Calculations on hafnium substituting for gallium (Hf_Ga) in GaAlSb2 (P-4m2) (alloy with ordered site occupancies) with r2SCAN+rVV10 yield a distance between Hf and its nearest neighbor Sb in the +1 charge state of 2.78 angstrom, a Hf displacement from the ideal lattice site, charge state +1 of 0.06 angstrom, a distance between Hf and its nearest neighbor Sb in the 0 charge state of 2.78 angstrom and a Hf displacement from the ideal lattice site, charge state 0 of 0.03 angstrom.